First-principles data

LiGe (I4₁/a, tetragonal), holes by r2SCAN + SOC (remark: The undoped crystal's own electrons and holes change the coefficient by 10 μV/K or more up to 10²⁰ per cm³ at 300 K, up to 10²⁰ at 600 K and up to 10²⁰ at 900 K, and the second set's often at heavier doping and lower temperature too. Those values, of which some even have their sign reversed, hang on the overlap, and on giving electrons and holes the same relaxation time. r2SCAN can close a real gap. HSE06 gives these bands no gap) => Seebeck coefficient at 300 K (doping 1e+18 per cm³) -3 μV/K, Seebeck coefficient at 300 K (doping 1e+19 per cm³) -2 μV/K, Seebeck coefficient at 300 K (doping 1e+20 per cm³) 7 μV/K, Seebeck coefficient at 300 K (doping 1e+21 per cm³) 24 μV/K